Relaxed structures from a DFT study of these cases:
- interstitial N in Al2Y (Fd-3m)
- interstitial N next to a vacancy of Y in Al2Y (Fd-3m)
- interstitial N next to a vacancy of Al in Al2Y (Fd-3m)

They can include metastable forms and reference structures, such as a clean host or a free molecule. Learned potentials proposed many of the starting structures, and made any amorphous part.

A periodic cell (Al128NY64), relaxed in r2SCAN:
193
Lattice="0 -15.7097 0 -15.7097 0 0 0 0 -15.7097" pbc="T T T"
Al -12.853 -12.853 -14.842
Al -10.711 -10.711 -14.842
Al -14.766 -14.766 -14.71
Al -6.897 -14.71 -14.728
Al -4.919 -12.761 -14.728
Al -2.936 -10.804 -14.728
Al -0.958 -8.854 -14.728
Al -8.798 -8.798 -14.71
Al -14.71 -6.897 -14.728
Al -6.85 -6.85 -14.737
Al -12.761 -4.919 -14.728
Al -4.904 -4.904 -14.73
Al -2.95 -2.95 -14.73
Al -10.804 -2.936 -14.728
Al -8.854 -0.958 -14.728
Al -1.005 -1.005 -14.737
Y -1.989 -13.76 -13.746
Y -9.995 -13.569 -13.741
N -11.782 -11.782 -13.745
Y -13.569 -9.995 -13.741
Y -5.866 -9.805 -13.746
Y -9.805 -5.866 -13.746
Y -1.949 -5.906 -13.748
Y -13.76 -1.989 -13.746
Y -5.906 -1.949 -13.748
Al -4.929 -14.725 -12.765
Al -6.889 -12.756 -12.763
Al -0.966 -10.808 -12.763
Al -2.926 -8.84 -12.765
Al -12.756 -6.889 -12.763
Al -4.891 -6.864 -12.765
Al -14.725 -4.929 -12.765
Al -6.864 -4.891 -12.765
Al -0.991 -2.964 -12.765
Al -8.84 -2.926 -12.765
Al -10.808 -0.966 -12.763
Al -2.964 -0.991 -12.765
Al -12.85 -14.805 -12.738
Al -14.805 -12.85 -12.738
Al -8.76 -10.715 -12.738
Al -10.715 -8.76 -12.738
Y -7.887 -15.678 -11.8
Y -3.927 -11.782 -11.78
Y -15.678 -7.887 -11.8
Y -7.814 -7.814 -11.772
Y -11.782 -3.927 -11.78
Y -3.927 -3.927 -11.785
Y -0.041 -0.041 -11.772
Y -11.782 -11.782 -11.577
Al -10.809 -14.734 -10.788
Al -2.963 -14.732 -10.798
Al -8.83 -12.755 -10.788
Al -0.996 -12.779 -10.792
Al -14.734 -10.809 -10.788
Al -6.859 -10.786 -10.792
Al -12.755 -8.83 -10.788
Al -4.892 -8.833 -10.798
Al -10.786 -6.859 -10.792
Al -2.931 -6.876 -10.803
Al -8.833 -4.892 -10.798
Al -0.979 -4.924 -10.803
Al -14.732 -2.963 -10.798
Al -6.876 -2.931 -10.803
Al -12.779 -0.996 -10.792
Al -4.924 -0.979 -10.803
Y -13.771 -13.771 -9.808
Y -5.897 -13.745 -9.819
Y -9.794 -9.794 -9.808
Y -1.958 -9.82 -9.819
Y -13.745 -5.897 -9.819
Y -5.88 -5.88 -9.815
Y -9.82 -1.958 -9.819
Y -1.975 -1.975 -9.815
Al -8.835 -14.729 -8.833
Al -0.995 -14.738 -8.831
Al -10.784 -12.781 -8.768
Al -2.953 -12.769 -8.831
Al -12.781 -10.784 -8.768
Al -4.902 -10.796 -8.831
Al -14.729 -8.835 -8.833
Al -6.86 -8.827 -8.831
Al -8.827 -6.86 -8.831
Al -0.978 -6.877 -8.839
Al -10.796 -4.902 -8.831
Al -2.943 -4.912 -8.838
Al -12.769 -2.953 -8.831
Al -4.912 -2.943 -8.838
Al -14.738 -0.995 -8.831
Al -6.877 -0.978 -8.839
Y -7.852 -11.777 -7.851
Y -0.003 -11.788 -7.851
Y -11.777 -7.852 -7.851
Y -3.922 -7.854 -7.855
Y -7.854 -3.922 -7.855
Y -0.001 -3.932 -7.855
Y -11.788 -0.003 -7.851
Y -3.932 -0.001 -7.855
Al -14.735 -14.735 -6.872
Al -6.873 -14.727 -6.874
Al -12.771 -12.771 -6.862
Al -4.91 -12.763 -6.872
Al -10.793 -10.793 -6.862
Al -2.945 -10.802 -6.872
Al -8.83 -8.83 -6.872
Al -0.982 -8.837 -6.874
Al -14.727 -6.873 -6.874
Al -6.867 -6.867 -6.87
Al -12.763 -4.91 -6.872
Al -4.908 -4.908 -6.872
Al -10.802 -2.945 -6.872
Al -2.947 -2.947 -6.872
Al -8.837 -0.982 -6.874
Al -0.988 -0.988 -6.87
Y -9.812 -13.753 -5.89
Y -1.967 -13.749 -5.891
Y -13.753 -9.812 -5.89
Y -5.888 -9.816 -5.891
Y -9.816 -5.888 -5.891
Y -1.963 -5.892 -5.892
Y -13.749 -1.967 -5.891
Y -5.892 -1.963 -5.892
Al -12.768 -14.736 -4.912
Al -4.91 -14.729 -4.91
Al -14.736 -12.768 -4.912
Al -6.868 -12.763 -4.91
Al -8.829 -10.797 -4.912
Al -0.987 -10.802 -4.91
Al -10.797 -8.829 -4.912
Al -2.944 -8.836 -4.91
Al -12.763 -6.868 -4.91
Al -4.906 -6.871 -4.909
Al -14.729 -4.91 -4.91
Al -6.871 -4.906 -4.909
Al -8.836 -2.944 -4.91
Al -0.984 -2.949 -4.909
Al -10.802 -0.987 -4.91
Al -2.949 -0.984 -4.909
Y -11.782 -11.782 -3.954
Y -3.927 -11.782 -3.927
Y -0.004 -7.851 -3.936
Y -7.85 -7.85 -3.926
Y -11.782 -3.927 -3.927
Y -3.927 -3.927 -3.93
Y -7.851 -0.004 -3.936
Y -0.005 -0.005 -3.926
Al -10.799 -14.731 -2.956
Al -8.834 -12.765 -2.956
Al -14.731 -10.799 -2.956
Al -12.765 -8.834 -2.956
Al -2.949 -14.729 -2.946
Al -0.987 -12.766 -2.947
Al -6.868 -10.799 -2.947
Al -4.906 -8.835 -2.946
Al -10.799 -6.868 -2.947
Al -2.942 -6.875 -2.947
Al -8.835 -4.906 -2.946
Al -0.98 -4.913 -2.947
Al -14.729 -2.949 -2.946
Al -6.875 -2.942 -2.947
Al -12.766 -0.987 -2.947
Al -4.913 -0.98 -2.947
Y -13.75 -13.75 -1.986
Y -5.895 -13.745 -1.963
Y -9.815 -9.815 -1.986
Y -1.96 -9.819 -1.963
Y -13.745 -5.895 -1.963
Y -5.886 -5.886 -1.964
Y -9.819 -1.96 -1.963
Y -1.969 -1.969 -1.964
Al -10.801 -12.764 -1.06
Al -12.764 -10.801 -1.06
Al -8.843 -14.722 -0.987
Al -0.993 -14.733 -0.984
Al -2.949 -12.765 -0.982
Al -4.906 -10.799 -0.982
Al -14.722 -8.843 -0.987
Al -6.862 -8.831 -0.984
Al -8.831 -6.862 -0.984
Al -0.973 -6.882 -0.983
Al -10.799 -4.906 -0.982
Al -2.944 -4.91 -0.981
Al -12.765 -2.949 -0.982
Al -4.91 -2.944 -0.981
Al -14.733 -0.993 -0.984
Al -6.882 -0.973 -0.983
Y -7.852 -11.779 -0.002
Y -0.003 -11.786 -0.002
Y -11.779 -7.852 -0.002
Y -3.921 -7.854 -0.003
Y -7.854 -3.921 -0.003
Y 0 -3.934 -0.003
Y -11.786 -0.003 -0.002
Y -3.934 0 -0.003

A periodic cell (Al128NY63), relaxed in r2SCAN:
192
Lattice="0 -15.7097 0 -15.7097 0 0 0 0 -15.7097" pbc="T T T"
Y -11.784 -15.692 -15.692
Y -15.701 -11.784 -15.699
Y -3.93 -7.854 -15.706
Al -12.775 -4.883 -14.754
Al -14.731 -14.722 -14.722
Al -6.872 -14.729 -14.729
Al -12.769 -12.754 -14.714
Al -4.904 -12.767 -14.733
Al -10.798 -10.789 -14.711
Al -2.943 -10.799 -14.732
Al -8.826 -8.823 -14.74
Al -0.978 -8.839 -14.727
Al -14.733 -6.869 -14.736
Al -6.877 -6.877 -14.718
Al -4.913 -4.913 -14.724
Al -10.798 -2.928 -14.739
Al -2.946 -2.946 -14.727
Al -8.84 -0.968 -14.726
Al -0.984 -0.982 -14.728
Y -1.978 -13.757 -13.757
Y -9.802 -5.866 -13.771
Y -13.754 -1.963 -13.752
Y -9.847 -13.694 -13.694
Y -13.715 -9.838 -13.727
Y -5.897 -9.811 -13.736
Y -1.96 -5.89 -13.747
Y -5.888 -1.96 -13.749
Al -10.803 -8.715 -12.896
Al -12.769 -14.714 -12.754
Al -4.904 -14.733 -12.767
Al -14.735 -12.767 -12.767
Al -6.853 -12.779 -12.779
Al -8.773 -10.811 -12.829
Al -0.98 -10.803 -12.763
Al -2.953 -8.834 -12.767
Al -4.93 -6.881 -12.756
Al -12.757 -6.82 -12.817
Al -14.733 -4.901 -12.768
Al -6.877 -4.92 -12.761
Al -8.829 -2.935 -12.769
Al -0.983 -2.945 -12.762
Al -10.8 -0.958 -12.764
Al -2.944 -0.985 -12.762
Y -15.701 -15.699 -11.784
Y -3.917 -11.795 -11.795
Y -0.007 -7.856 -11.781
Y -11.788 -3.886 -11.801
Y -3.93 -3.931 -11.783
Y -7.845 -0.009 -11.79
Y -7.991 -7.977 -11.66
Y -11.512 -11.398 -11.398
Al -12.849 -8.734 -10.903
Al -10.803 -6.741 -10.922
Al -10.798 -14.711 -10.789
Al -2.943 -14.732 -10.799
Al -8.773 -12.829 -10.811
Al -0.98 -12.763 -10.803
Al -14.775 -10.803 -10.803
Al -6.833 -10.827 -10.827
Al -4.928 -8.833 -10.804
Al -2.953 -6.87 -10.803
Al -8.826 -4.897 -10.814
Al -0.978 -4.91 -10.798
Al -14.727 -2.944 -10.799
Al -6.864 -2.945 -10.805
Al -12.764 -0.969 -10.799
Al -4.903 -0.983 -10.798
Y -13.715 -13.727 -9.838
Y -5.897 -13.736 -9.811
N -11.754 -9.819 -9.819
Y -1.997 -9.819 -9.819
Y -13.715 -5.91 -9.8
Y -5.897 -5.901 -9.826
Y -9.811 -1.964 -9.819
Y -1.958 -1.964 -9.819
Al -8.826 -14.74 -8.823
Al -0.978 -14.727 -8.839
Al -2.953 -12.767 -8.834
Al -4.928 -10.804 -8.833
Al -14.775 -8.834 -8.834
Al -6.833 -8.811 -8.811
Al -0.98 -6.874 -8.834
Al -8.773 -6.808 -8.826
Al -10.798 -4.926 -8.849
Al -2.943 -4.905 -8.838
Al -12.764 -2.958 -8.838
Al -4.903 -2.944 -8.839
Al -14.727 -0.983 -8.838
Al -6.864 -0.983 -8.832
Al -10.803 -12.896 -8.715
Al -12.849 -10.903 -8.734
Y -11.512 -8.239 -8.239
Y -7.991 -11.66 -7.977
Y -3.93 -15.706 -7.854
Y -0.007 -11.781 -7.856
Y -15.701 -3.938 -7.854
Y -3.917 -7.842 -7.842
Y -7.845 -3.918 -7.847
Y -11.788 -0.042 -7.836
Al -14.733 -14.736 -6.869
Al -6.877 -14.718 -6.877
Al -4.93 -12.756 -6.881
Al -2.953 -10.803 -6.87
Al -0.98 -8.834 -6.874
Al -14.735 -6.871 -6.871
Al -6.853 -6.858 -6.858
Al -12.769 -4.923 -6.883
Al -4.904 -4.904 -6.87
Al -10.8 -2.97 -6.874
Al -2.944 -2.942 -6.875
Al -8.829 -0.993 -6.868
Al -0.983 -0.982 -6.875
Al -12.757 -12.817 -6.82
Al -8.773 -8.826 -6.808
Al -10.803 -10.922 -6.741
Y -9.802 -13.771 -5.866
Y -1.96 -13.747 -5.89
Y -13.715 -9.8 -5.91
Y -5.897 -9.826 -5.901
Y -9.847 -5.943 -5.943
Y -1.978 -5.88 -5.88
Y -13.754 -1.964 -5.885
Y -5.888 -1.967 -5.888
Al -12.775 -14.754 -4.883
Al -4.913 -14.724 -4.913
Al -14.733 -12.768 -4.901
Al -6.877 -12.761 -4.92
Al -8.826 -10.814 -4.897
Al -0.978 -10.798 -4.91
Al -10.798 -8.849 -4.926
Al -2.943 -8.838 -4.905
Al -12.769 -6.883 -4.923
Al -4.904 -6.87 -4.904
Al -14.731 -4.915 -4.915
Al -6.872 -4.908 -4.908
Al -8.84 -2.959 -4.911
Al -0.984 -2.945 -4.909
Al -10.798 -0.999 -4.898
Al -2.946 -0.981 -4.911
Y -11.788 -11.801 -3.886
Y -3.93 -11.783 -3.931
Y -15.701 -7.854 -3.938
Y -7.845 -7.847 -3.918
Y -11.784 -3.946 -3.946
Y -3.926 -3.925 -3.925
Y -7.849 -0.005 -3.923
Y -0.008 -0.006 -3.922
Al -12.764 -8.838 -2.958
Al -10.8 -6.874 -2.97
Al -8.84 -4.911 -2.959
Al -10.798 -14.739 -2.928
Al -2.946 -14.727 -2.946
Al -8.829 -12.769 -2.935
Al -0.983 -12.762 -2.945
Al -14.727 -10.799 -2.944
Al -6.864 -10.805 -2.945
Al -4.903 -8.839 -2.944
Al -2.944 -6.875 -2.942
Al -0.984 -4.909 -2.945
Al -14.73 -2.945 -2.945
Al -6.875 -2.948 -2.948
Al -12.766 -0.987 -2.94
Al -4.911 -0.982 -2.946
Y -13.754 -13.752 -1.963
Y -5.888 -13.749 -1.96
Y -9.811 -9.819 -1.964
Y -1.958 -9.819 -1.964
Y -13.754 -5.885 -1.964
Y -5.888 -5.888 -1.967
Y -9.821 -1.964 -1.964
Y -1.969 -1.964 -1.964
Al -8.84 -14.726 -0.968
Al -0.984 -14.728 -0.982
Al -10.8 -12.764 -0.958
Al -2.944 -12.762 -0.985
Al -12.764 -10.799 -0.969
Al -4.903 -10.798 -0.983
Al -14.727 -8.838 -0.983
Al -6.864 -8.832 -0.983
Al -8.829 -6.868 -0.993
Al -0.983 -6.875 -0.982
Al -10.798 -4.898 -0.999
Al -2.946 -4.911 -0.981
Al -12.766 -2.94 -0.987
Al -4.911 -2.946 -0.982
Al -14.73 -0.982 -0.982
Al -6.875 -0.98 -0.98
Y -7.845 -11.79 -0.009
Y -11.788 -7.836 -0.042
Y -7.849 -3.923 -0.005
Y -0.008 -3.922 -0.006
Y -3.926 -0.003 -0.003

A periodic cell (Al127NY64), relaxed in r2SCAN:
192
Lattice="0 -15.7097 0 -15.7097 0 0 0 0 -15.7097" pbc="T T T"
Y -11.779 -7.86 -15.706
Y -15.701 -11.913 -15.58
Al -14.592 -14.815 -14.852
Al -1.008 -1.079 -14.82
Al -6.883 -14.73 -14.735
Al -12.708 -12.773 -14.719
Al -4.947 -12.756 -14.736
Al -10.782 -10.8 -14.731
Al -2.943 -10.803 -14.717
Al -0.979 -8.853 -14.719
Al -8.831 -8.833 -14.728
Al -14.725 -6.892 -14.725
Al -6.873 -6.874 -14.728
Al -12.761 -4.926 -14.738
Al -4.916 -4.916 -14.735
Al -10.794 -2.955 -14.744
Al -2.955 -2.963 -14.744
Al -8.84 -0.989 -14.741
Y -9.8 -13.739 -13.753
Y -13.745 -2.044 -13.782
Y -5.897 -1.96 -13.752
Y -2.076 -13.749 -13.743
Y -13.73 -9.822 -13.736
Y -5.886 -9.819 -13.742
Y -9.821 -5.891 -13.747
Y -1.965 -5.899 -13.746
N -15.582 -13.947 -13.545
Al -4.952 -14.735 -12.757
Al -6.883 -12.757 -12.762
Al -8.831 -10.794 -12.762
Al -10.792 -8.829 -12.761
Al -2.947 -8.831 -12.751
Al -12.761 -6.873 -12.762
Al -4.912 -6.867 -12.762
Al -14.731 -4.913 -12.768
Al -6.876 -4.903 -12.769
Al -8.854 -2.93 -12.766
Al -0.982 -2.941 -12.774
Al -10.826 -0.965 -12.765
Al -2.948 -0.987 -12.775
Al -14.592 -12.64 -12.677
Al -0.978 -10.752 -12.693
Y -15.693 -15.577 -11.915
Y -7.878 -15.699 -11.793
Y -3.93 -11.77 -11.763
Y -15.704 -7.838 -11.769
Y -7.853 -7.847 -11.781
Y -11.789 -3.91 -11.795
Y -3.928 -3.922 -11.785
Y -11.752 -11.741 -11.749
Al -10.826 -14.727 -10.817
Al -2.948 -14.717 -10.795
Al -8.84 -12.751 -10.794
Al -6.871 -10.793 -10.794
Al -12.755 -8.822 -10.787
Al -4.912 -8.827 -10.792
Al -10.799 -6.862 -10.8
Al -2.945 -6.86 -10.798
Al -8.839 -4.901 -10.806
Al -0.981 -4.896 -10.803
Al -14.737 -2.925 -10.817
Al -6.876 -2.938 -10.809
Al -4.914 -0.976 -10.806
Al -12.776 -0.937 -10.845
Al -1.008 -12.672 -10.704
Al -14.746 -10.76 -10.734
Y -5.897 -13.74 -9.822
Y -9.811 -9.804 -9.808
Y -1.973 -9.776 -9.779
Y -13.743 -5.884 -9.825
Y -5.891 -5.884 -9.82
Y -9.811 -1.966 -9.816
Y -1.952 -1.939 -9.844
Y -13.745 -13.71 -9.739
Al -8.854 -14.726 -8.852
Al -12.765 -2.917 -8.865
Al -14.737 -0.965 -8.857
Al -0.982 -14.718 -8.841
Al -10.794 -12.748 -8.828
Al -2.955 -12.748 -8.82
Al -12.759 -10.784 -8.813
Al -4.914 -10.79 -8.824
Al -14.72 -8.808 -8.806
Al -6.872 -8.828 -8.832
Al -8.836 -6.862 -8.837
Al -0.983 -6.854 -8.826
Al -10.803 -4.897 -8.844
Al -2.945 -4.895 -8.842
Al -4.91 -2.938 -8.845
Al -6.876 -0.973 -8.845
Y -11.789 -15.697 -7.872
Y -3.928 -15.707 -7.861
Y -7.853 -11.775 -7.85
Y -7.853 -3.924 -7.859
Y -0.002 -3.914 -7.868
Y -0.005 -11.761 -7.814
Y -11.78 -7.844 -7.848
Y -3.931 -7.843 -7.846
Al -14.731 -14.724 -6.869
Al -6.876 -14.723 -6.879
Al -12.761 -12.754 -6.857
Al -4.916 -12.757 -6.866
Al -10.794 -10.795 -6.863
Al -2.95 -10.795 -6.854
Al -8.835 -8.83 -6.869
Al -0.982 -8.825 -6.853
Al -14.726 -6.864 -6.87
Al -6.872 -6.869 -6.874
Al -12.766 -4.901 -6.881
Al -4.909 -4.904 -6.878
Al -10.803 -2.938 -6.885
Al -2.945 -2.94 -6.887
Al -8.839 -0.976 -6.882
Al -0.981 -0.979 -6.886
Y -9.821 -13.745 -5.891
Y -1.965 -13.746 -5.883
Y -13.74 -9.814 -5.876
Y -5.89 -9.815 -5.886
Y -9.814 -5.888 -5.894
Y -1.962 -5.891 -5.892
Y -13.743 -1.958 -5.898
Y -5.891 -1.963 -5.899
Al -12.761 -14.73 -4.91
Al -4.912 -14.73 -4.915
Al -14.725 -12.767 -4.891
Al -6.873 -12.765 -4.909
Al -8.831 -10.797 -4.906
Al -0.979 -10.802 -4.885
Al -10.796 -8.838 -4.903
Al -2.943 -8.839 -4.895
Al -12.763 -6.873 -4.91
Al -4.907 -6.875 -4.907
Al -14.726 -4.912 -4.919
Al -6.872 -4.909 -4.914
Al -0.983 -2.957 -4.928
Al -8.836 -2.946 -4.92
Al -10.799 -0.983 -4.92
Al -2.945 -0.984 -4.923
Y -11.779 -11.786 -3.923
Y -3.925 -11.783 -3.921
Y -7.852 -7.854 -3.928
Y 0.001 -7.868 -3.914
Y -11.78 -3.934 -3.939
Y -3.931 -3.937 -3.939
Y -15.704 -0.013 -3.944
Y -7.853 -0.001 -3.935
Al -10.792 -14.731 -2.953
Al -2.947 -14.741 -2.951
Al -8.835 -4.913 -2.952
Al -0.982 -4.929 -2.957
Al -14.72 -2.976 -2.974
Al -6.872 -2.95 -2.955
Al -12.755 -0.996 -2.96
Al -4.912 -0.99 -2.955
Al -8.831 -12.764 -2.949
Al -0.979 -12.773 -2.93
Al -14.723 -10.819 -2.917
Al -6.868 -10.802 -2.944
Al -12.76 -8.847 -2.935
Al -4.905 -8.841 -2.941
Al -10.796 -6.879 -2.945
Al -2.943 -6.887 -2.944
Y -13.73 -13.756 -1.96
Y -5.886 -13.75 -1.963
Y -9.805 -9.815 -1.968
Y -13.74 -5.906 -1.969
Y -5.89 -5.897 -1.967
Y -9.811 -1.974 -1.978
Y -1.973 -2.003 -2.007
Y -1.949 -9.847 -1.936
Al -0.978 -14.799 -1.03
Al -8.831 -14.73 -0.989
Al -10.782 -12.762 -0.983
Al -2.943 -12.775 -0.98
Al -12.755 -10.82 -0.963
Al -4.904 -10.802 -0.98
Al -14.723 -8.865 -0.963
Al -6.868 -8.838 -0.981
Al -8.831 -6.876 -0.986
Al -0.979 -6.897 -0.98
Al -10.794 -4.919 -0.988
Al -2.95 -4.928 -0.988
Al -12.759 -2.97 -0.999
Al -4.914 -2.958 -0.993
Al -14.746 -1.048 -1.022
Al -6.871 -0.989 -0.989
Y -7.848 -11.777 -0.005
Y -3.925 -7.861 0.001
Y -0.005 -3.968 -0.021
Y -7.853 -3.932 -0.007
Y -11.752 -0.034 -0.041
Y -3.93 -0.019 -0.013
